Simulation summary

PBE+D3(BJ) predicts that a neutral Sc vacancy in ScCl3 in R-3 (+1.5% biaxial (0001) strain, 32-atom supercell, Cl-rich conditions) has a ΔEf of 2.35 eV. DFT (PBE) predicts that TiTaC2 in R-3m (remark: doubtful: it includes the strain energy of another functional's geometry) has a ΔHf of -0.82 eV/atom. DFT (PBEsol) gives the (110) surface plane of PtMnSb in F-43m (film thickness 8.7 Å) a N(E) within ~0.2 eV of EF of 0.352 states/eV per atom, a spin polarisation near the Fermi level of 55.31 % and a maximum site-projected spin moment of 3.912 Bohr magnetons. DFT (PBEsol) gives BiSbTe in P3m1 a ΔHf of -0.09 eV/atom.